DFT results

Rb2HOBr (P21/m), -0.5% uniaxial strain along [001] by r2SCAN => static dielectric constant ε_0 5.8
Ba2CaSnSe3S (Pm) by PBEsol => static dielectric constant ε_0 22.8
Ba2BiTaO6 (R-3) by r2SCAN (remark: doubtful: two programs disagree under PBEsol) => static dielectric constant ε_0 114.9
AsCaGaO (P6₃mc, #186), with the lattice vectors of CaAlAsO by r²SCAN+D3(BJ)-ATM => static dielectric constant ε_0 12.6
Cl₄CuY (I4̄, #82) by r2SCAN => static dielectric constant ε_0 5.7
AuBr₂ClK₄ (P2/m, #10), with the lattice vectors of Rb₄AuBr₂Cl by r2SCAN => static dielectric constant ε_0 7.6
AuBa₂P (Fm3̄m, #225) by PBEsol (remark: doubtful) => static dielectric constant ε_0 38.0
Lu₂O₂Te (P3̄m1, #164), with the lattice vectors of Lu₂O₂Se by r2SCAN (remark: doubtful) => static dielectric constant ε_0 12.3
Ca₂MgS₃ (P3̄m1, #164) by PBEsol => static dielectric constant ε_0 12.8
CdMg₄S₄Se (I4̄m2, #119), (110) plane strained biaxially by -4.5%, remaining dimensions unchanged by PBEsol => static dielectric constant ε_0 6.8
CdHOBr (P63mc), +3% biaxial strain in the (0001) plane by r2SCAN => static dielectric constant ε_0 9.7
CaIrO3-type MgO₃Si, -1% [010] uniaxial strain by PBEsol => static dielectric constant ε_0 14.0 [observed: unstrained MgO3Si (enstatite, Pbca): static permittivity = 8.23 (natural mineral)]
As₂K₂MgZn (P4̄m2, #115) by PBEsol (remark: doubtful) => static dielectric constant ε_0 15.4
chalcopyrite AgAlS₂, at 1 GPa by r2SCAN => static dielectric constant ε_0 7.5
SrAgSeCl (P4/nmm) by r2SCAN => static dielectric constant ε_0 19.2
InS₃Y (Pnma, #62) by PBEsol => static dielectric constant ε_0 26.1
As₂BaGeO₈ (C2/m, #12), (001) plane strained biaxially by -3% by PBEsol => static dielectric constant ε_0 10.8
K₂Li₂Te₄Zr (C222, #21) by r²SCAN+D3(BJ)-ATM => static dielectric constant ε_0 9.5
Al₃As₃GaSb (Cm, #8) by PBEsol (remark: doubtful) => static dielectric constant ε_0 13.1
LaLuCu2O2Te2 (P4mm) by PBEsol (remark: doubtful) => static dielectric constant ε_0 21.2
AcCaGaO₄ (I4mm, #107) by r²SCAN+D3(BJ) => static dielectric constant ε_0 28.3
ZnGa2SiN4 (I-42m), on the lattice of ZnIn2SiN4 by PBEsol => static dielectric constant ε_0 13.8
CdCl3 (C2) by PBEsol => static dielectric constant ε_0 6.5
ordered Sn₀.₇₅Ge₀.₂₅O₂ (P4̄m2, #115), (110) plane strained biaxially by -2% by r2SCAN => static dielectric constant ε_0 16.3
HfZr2SiC4 (P3m1), -0.75% biaxial strain in the (11-20) plane by r2SCAN (remark: doubtful) => static dielectric constant ε_0 18.9
geikielite (MgO₃Ti) by r2SCAN => static dielectric constant ε_0 17.9 [observed: static permittivity = 17]
Br₄CdNa₂ (Cmmm, #65) by PBEsol => static dielectric constant ε_0 6.4
Cl₄CsKPd (Pmmm, #47), (001) plane strained biaxially by -3% by r2SCAN => static dielectric constant ε_0 4.6
ordered Mg₀.₂₅Cd₀.₇₅S (P3m1, #156) by PBEsol => static dielectric constant ε_0 8.7
BaTiF6 (R-3m) by r²SCAN+D3(BJ) => static dielectric constant ε_0 10.1
GaO₄V (Cmcm, #63) by LDA => static dielectric constant ε_0 10.3
NbO₄Sc (C2/m, #12) by PBEsol => static dielectric constant ε_0 22.0